Simulation summary

We ran LDA on TlAsTe₂ in R3m, rhombohedral (remark: without LO-TO splitting) and found that its highest zone-center phonon is 176 cm⁻¹. When Re₃Si₄ in I4/mmm, tetragonal (at 16 GPa) is calculated with PBEsol (remark: without LO-TO splitting), the highest zone-center phonon is 469 cm⁻¹. We ran PET-OMAD-S (machine-learned potential) on Hf₂WGa₃ in R-3m, rhombohedral (on the lattice of Hf2WAl3) (remark: without LO-TO splitting) and found that its highest zone-center phonon is 298 cm⁻¹. We ran r²SCAN on ordered Cd₀.₂Zn₀.₈Se₀.₄Te₀.₆ in R3m, rhombohedral (-1% uniaxial strain along [1-100]) (remark: without LO-TO splitting) and found that its highest zone-center phonon is 224 cm⁻¹.